Simulation summary

## orthorhombic FrLa2AgS4 [Cmcm]
r²SCAN + SOC results
r2SCAN gap with the coupling: 1.78 eV

## monoclinic RbTlGeOS2 [C2/m]
r²SCAN + SOC results
r2SCAN gap with the coupling: 2.65 eV

## trigonal CsAgSnBr6 [P312]
r²SCAN + SOC results
r2SCAN gap with the coupling: 1.49 eV

## orthorhombic Sr2Al6O11 [Pnnm]
r²SCAN + SOC results
r2SCAN gap with the coupling: 4.93 eV

## trigonal NaSbTeO6 [P-31c]
r²SCAN + SOC results
r2SCAN gap with the coupling: 3.29 eV

## CsKSn2O3 [R-3m]
r²SCAN + SOC results
r2SCAN gap with the coupling: 1.28 eV

## BaGaSb3 [Cc]
r²SCAN + SOC results
r2SCAN gap with the coupling: 0.80 eV

## triclinic bis(thiourea) cadmium thiocyanate [P-1]
r²SCAN + SOC results
r2SCAN gap with the coupling: 3.88 eV

## monoclinic CsThSe2F [P2_1/m]
r²SCAN + SOC results
r2SCAN gap with the coupling: 2.91 eV

## monoclinic C5H5F3N2O3 [P2_1/c]
r²SCAN + SOC results
r2SCAN gap with the coupling: 3.64 eV

## orthorhombic Cs2Zn3O4 [Ibam]
r²SCAN + SOC results
r2SCAN gap with the coupling: 2.67 eV

## orthorhombic mercury(II) sulfide [Pmn2_1]
r²SCAN + SOC results
r2SCAN gap with the coupling: 0.83 eV
observed: HgS (α (cinnabar, hexagonal), P3121): band gap 2.0 eV

## monoclinic Sr3CaHf4O12 [Pm]
r²SCAN + SOC results
r2SCAN gap with the coupling: 4.73 eV

## orthorhombic Ag2ZnBr2Cl2 [Pmn2_1]
r²SCAN + SOC results
r2SCAN gap with the coupling: 2.62 eV

## rhombohedral NaYSe2 [R-3m]
r²SCAN + SOC results
r2SCAN gap with the coupling: 2.11 eV

## triclinic C14H17N3O4 [P-1]
r²SCAN + SOC results
r2SCAN gap with the coupling: 2.34 eV